Calculations on bond cleavage in CH3OH* yielding CH2OH* and H* on the (0001) facet of Ru after preadsorption of 1.3 C5H4Et per nm² (1.59 nm² cell) with optB88-vdW//rev-vdW-DF2 (remark: the same calculation in rev-vdW-DF2 missed its lab check on clean surfaces' barriers) yield an Ea from the adsorbed reactant of 0.85 eV and a reverse barrier referenced to the products adsorbed separately of 0.91 eV.
With optB88-vdW//rev-vdW-DF2, we obtain for CH3C(CH2)CH3(ads) → CH3C(CH2)CH2(ads) + H(ads) on the Mo(110) surface (remark: the same calculation in rev-vdW-DF2 missed its lab check) an Ea from the adsorbed reactant of 0.47 eV and an ETS − E(gas-phase reactant) of -1.04 eV.